Simulation summary

With TASK, we obtain for C on O's site with added H near the interface of amorphous HfO2 on amorphous InGa3Zn2O8 (0.1 Å into the amorphous HfO2 from interface 1) (remark: one site in one model; a metastable level in HSE06; the glass itself may hold the carrier; the passivant doesn't stay bonded at the defect; includes a wider rearrangement of the stack; its depth differs with its charge; the same calculation in HSE06 missed its lab check) an Et − Ev (+4/+3), a-InGa₃Zn₂O₈ of 1.97 eV and an Et − Ev (+3/+2), a-InGa₃Zn₂O₈ of 2.36 eV.